Compound	Space group	System	Method	Remark	Result
ZnInGaO4	R3m	V on Ga's site, ordered model, charge +2, no free-carrier scattering, 1e20 defects/cm³	PBEsol (partly with r²SCAN force constants) + T-matrix and Boltzmann transport	the same calculation in r2SCAN missed its lab check on dopants that give free carriers; the real, disordered material conducts heat much less well	average phonon-defect scattering rate at 1.5 THz due to the mass difference only 0.042 ns⁻¹
wurtzite ZnO	#186	Ag_Zn, charge -1, no free-carrier scattering, 1e20 defects/cm³	PBEsol (partly with r²SCAN force constants) + T-matrix and Boltzmann transport	the same calculation in r2SCAN missed its lab check on dopants that give free carriers; the longest shear waves are probably too slow; rough, as an atom is too loosely held to be harmonic	average phonon-defect scattering rate at 0.5 THz due to the mass difference only 0.0055 ns⁻¹; average phonon-defect scattering rate at 1 THz due to the mass difference only 0.094 ns⁻¹